Calculated properties

Formula, Functional, Remark, Thermochemical threshold energy at 0 K [eV]
gas-phase ion-pair formation e⁻ + Si(NMe2)2(NEtMe) → Si(NMe2)2⁺ + NEtMe⁻ + e⁻, B2GP-PLYP-D3(BJ)//ωB97X-D3(BJ), not checked against measurements, 8.81